Formula	Symmetry	Case	Functional	Surface energy [J/m2]	experimental value
MoSi2-type FeAl<sub>2</sub> (110) surface	I4/mmm	FeAl<sub>2</sub>-terminated, with FeAl<sub>2</sub> beneath	r²SCAN	1.8	-
CsOH·3H<sub>2</sub>O (001) surface	P2<sub>1</sub>/c	CsH-terminated, with O beneath	r2SCAN+rVV10	0.3	-
CuSiO<sub>3</sub> (copper metasilicate)	Pmma	(001) facet, terminated by O (out of SiO), with Si (out of SiO) and 2 O beneath	r2SCAN+rVV10	0.3	-
Sr<sub>3</sub>Ga<sub>3</sub>N<sub>5</sub> (010) surface	P-1	N-terminated, with Sr beneath	r²SCAN	1.2	-
NiAs-type chromium antimonide (0001) surface	P6<sub>3</sub>/mmc	terminated by a half-occupied layer of Sb, with Cr beneath	r²SCAN	1.3	-
C<sub>12</sub>H<sub>16</sub>CaK<sub>2</sub>N<sub>12</sub>O<sub>16</sub> (110) surface	C2/m	terminated by 2 H, with 2 O beneath	r2SCAN+rVV10	0.3	-
Ti	Cmcm	(021) surface, ending in Ti over Ti and Ti	r²SCAN	2.2	Ti (P63/mmc): mean surface energy 1.7 J/m²
La6SiP4	Cmcm	(100) surface, ending in La6SiP4 over La6SiP4	r2SCAN+rVV10	1.4	-
MgCr<sub>6</sub>P<sub>4</sub> (11-20) surface	P-6m2	P-terminated, with 2 Cr beneath	r²SCAN	1.5	-
Ba<sub>4</sub>PtO<sub>6</sub> (11-20) surface	R-3c	terminated by 2 Ba, with 2 O beneath	r²SCAN	0.7	-
Sc<sub>6</sub>CP<sub>2</sub>Se<sub>3</sub> (11-2) surface	C2/m	Sc-terminated, with Sc<sub>4</sub>CP<sub>2</sub>Se<sub>3</sub> beneath	r²SCAN	0.7	-
La<sub>8</sub>CoRuRh<sub>2</sub> (001) surface	P2/m	terminated by a half-occupied layer of Rh, with 2 La beneath	r²SCAN	0.9	-
Ca<sub>3</sub>C<sub>3</sub>Cl<sub>2</sub> (130) surface	Cmcm	Cl-terminated, with Ca beneath	r²SCAN	0.6	-
CeMnGe (001) surface	P4/nmm	Ce-terminated, with Ge beneath	r²SCAN	0.8	-
RuIr<sub>2</sub> (0001) surface	P-3m1	Ir-terminated, with Ru beneath	r²SCAN	2.2	-
PbBiO(AsO<sub>4</sub>)	C2/m	(001) facet, O-terminated, with As beneath	r²SCAN	0.6	-